Computed values

DFT-PBEsol run on SnGe3 in I-42d finished: crystal density = 6.817 g/cc, mean nearest-neighbour (NN) spacing = 2.693 Å, cell length a = 7.492 Å, unit cell dimension c = 5.843 Å, Sn–neighbour distance averaged over the 6 closest atoms = 2.884 Å, Ge–neighbour distance averaged over the 6 closest atoms = 2.786 Å